With r2SCAN meta-GGA, we obtain for Sc6Ru4FeCo in P4/mmm (+1% uniaxial strain along [100]) a density of states within about 0.4 eV of the Fermi energy of 0.684 states/eV per atom, a DOS spin polarization near E$_{F}$ of -28.04 % and a maximum local spin moment of 2.783 μB.
With r2SCAN meta-GGA, we obtain for strontium iron chromium oxide (SrFeCr$_{2}$O$_{8}$) in P$\bar{3}$m1 (uniaxially strained by -1% along [11$\bar{2}$0]) a density of states within about 0.4 eV of the Fermi energy of 0.242 states/eV per atom, a DOS spin polarization near E$_{F}$ of -99.50 %, a maximum local spin moment of 3.779 μB, a strain energy of 0.354 meV atom⁻¹ and a σ$_{uniaxial}$ (tensile > 0) of -0.837 GPa.
With DFT (PBEsol), we obtain for Cr2BiTe6 in P-31m (spins ferromagnetic) a density of states within about 0.4 eV of the Fermi energy of 0.553 states/eV per atom, a DOS spin polarization near E$_{F}$ of 7.42 % and a maximum local spin moment of 2.623 μB.
With r²SCAN+rVV10, we obtain for Si6C5Sn in P3m1 a density of states within about 0.4 eV of the Fermi energy of 0.221 states/eV per atom.
Calculations on hafnium zirconium nickel arsenide (HfZrNi$_{8}$As$_{4}$) in Cmmm (+1% isotropic strain within the (100) plane) with DFT (PBEsol) yield a density of states within about 0.4 eV of the Fermi energy of 0.716 states/eV per atom, a strain energy of 2.363 meV atom⁻¹ and an average of the two in-plane principal stresses (tension taken as positive) of 3.071 GPa.
Calculations on Au3AlSbAs in P21/m with DFT (PBEsol) yield a density of states within about 0.4 eV of the Fermi energy of 0.392 states/eV per atom.
With r2SCAN meta-GGA, we obtain for PdC2O4 in P21/c (on the lattice of NiC2O4) a density of states within about 0.4 eV of the Fermi energy of 0.222 states/eV per atom.
Calculations on barium nickel oxide (Ba$_{3}$Ni$_{2}$O$_{6}$) in I4/mmm (-2.4% isotropic strain within the (100) plane) with DFT-LDA yield a density of states within about 0.4 eV of the Fermi energy of 0.703 states/eV per atom, a DOS spin polarization near E$_{F}$ of -0.84 % and a maximum local spin moment of 0.305 μB.
With r²SCAN+rVV10, we obtain for AgFe$_{2}$SbTe$_{4}$ in Fmm2 (remark: not the ground state) a density of states within about 0.4 eV of the Fermi energy of 0.570 states/eV per atom, a DOS spin polarization near E$_{F}$ of -40.24 % and a maximum local spin moment of 3.302 μB.
With rev-vdW-DF2, we obtain for Zr$_{3}$SnSe$_{6}$Te$_{2}$ in P1 (at p = 2 GPa) a density of states within about 0.4 eV of the Fermi energy of 0.300 states/eV per atom.
With rev-vdW-DF2, we obtain for In$_{3}$TeS$_{2}$ in P$\bar{3}$m1 (using the Bi$_{3}$TeS$_{2}$ cell parameters) a density of states within about 0.4 eV of the Fermi energy of 0.322 states/eV per atom.
With DFT (PBEsol), we obtain for MnCo$_{5}$Ga$_{6}$ intermetallic in Cmmm (using the MnCo$_{5}$Al$_{6}$ cell parameters) a density of states within about 0.4 eV of the Fermi energy of 0.630 states/eV per atom, a DOS spin polarization near E$_{F}$ of -29.41 % and a maximum local spin moment of 1.354 μB.